Compound	Space group	Theory	Computed band gap [eV]
C$_4$H$_{12}$N$_{12}$Na$_2$O$_6$	C2/m	HSE	3.3
CeHfGe2O8	I-4m2	HSE	3.8